First-principles data

r²SCAN gives a Zn atom (bonded to 3 O and 1 H; to 4 O without the defect; 1.72 Å from the defect) at an O vacancy holding one H (charge -1; as H on metal; the missing O was bonded to 1 In, 1 Ga and 2 Zn; nearest metals Ga at 1.9 Å, Zn at 2.0 Å, In at 2.2 Å, Zn at 2.7 Å and Ga at 3.5 Å) in a-InGaZnO4 at a low density of 5.53 g/cm³ (remark: not checked against measurements; a learned potential made the glass; it may ionize in a larger cell; metals trap two of the electrons, and in HSE06 such forms are almost never as stable as charge +1; without the cell's charged background, about 0.2 eV higher per unit of positive charge; with the core hole its sign may differ) an initial-state Zn 1s binding energy relative to the average for zinc in the defect-free film of 0.46 eV and an initial-state Zn 1s core-level binding energy shift relative to the same atom in the defect-free structure of 0.67 eV.